First-principles data

| Crystal | System | Theory | Remark | Result |
|---|---|---|---|---|
| clean (110) surface of molybdenum | reaction MoO2Cl2 → MoOCl2* + O* at a full inhibitor layer of (dimethylamino)dimethyl(octyl)silane (bound by SiMe2(nOct)(NMe2) → SiC12H28N* + ½ H2; 2.6 per nm²), 1.54 nm² cell, gas at 10 Pa | transition-state theory on optB88-vdW//r²SCAN+rVV10 | not checked against measurements; from a constrained structure, not a true saddle; other bonds change too; the top may be a constrained point on the way into the layer; with estimated vibrations | log10 of the reverse rate constant in s⁻¹ at 400 °C -8.0 |
| adsorbate-free (111) surface of CoSi$_2$ whose outermost trilayer is Si-Co-Si | reaction [C4H9S]* + MoCl5 → Cl* + [C4H9S]MoCl4 at a full inhibitor layer of butanethiol (bound by BuSH → C4H9S* + H*; 3.6 per nm²), 1.10 nm² cell, gas at 10 Pa | transition-state theory on optB88-vdW//r²SCAN+rVV10 | not checked against measurements; each molecule is taken to wait as the bound ion; other bonds change too; with estimated vibrations | log10 of the reverse rate constant in s⁻¹ at 400 °C 4.6; k$_B$ T² d ln k$_{des}$/dT for the gaseous product at 400 °C 1.15 eV; base-10 logarithm of the product desorption rate constant in s⁻¹ at 400 °C 12.1 |
| clean (0001) surface of ruthenium | reaction TiBr4 → TiBr4* (between the inhibitors) at a full inhibitor layer of (dimethylamino)trimethylsilane (bound by SiMe3(NMe2) → SiC5H14N* + ½ H2; 1.9 per nm²), 1.57 nm² cell, gas at 10 Pa | transition-state theory on optB88-vdW//r²SCAN+rVV10 | not checked against measurements; from a constrained structure, not a true saddle; other bonds change too; the inhibitors move aside, over an unknown barrier; the top may be a constrained point on the way into the layer; with estimated vibrations | log10 of the reverse rate constant in s⁻¹ at 400 °C 2.2 |
| clean (110) surface of tungsten | reaction C5H14NSi* → CH2* + C4H12NSi* at a full inhibitor layer of (dimethylamino)trimethylsilane (bound by SiMe3(NMe2) → SiC5H14N* + ½ H2; 2.0 per nm²), 1.48 nm² cell | transition-state theory on r²SCAN+rVV10 | this method missed its lab check on layers' densities and losses; the products may lie far above their lowest places; with estimated vibrations | log10 of the reverse rate constant in s⁻¹ at 250 °C 8.7 |